According to r2SCAN, platinum diffusing through bulk ruthenium (remark: this method missed its lab check) has a relative energy of substitutional Pt, referenced to the most stable Pt state there of 0.00 eV and an E(Pt_Ru + V_Ru pair) − E(most stable Pt state there) of 2.60 eV.